Computed values

Nd3AgSiSe7 (P63, No. 173) by r2SCAN+rVV10 → hydrostatic piezoelectric strain constant 1.3 pC/N, minimum principal piezoelectric strain coefficient for a field along the polar axis -5.8 pC/N, maximum shear-mode piezoelectric charge coefficient 14.3 pC/N, max. thickness-shear k² 3.8 %
RaAg2 (P6/mmm) by r2SCAN → formation energy from the elements -0.23 eV atom⁻¹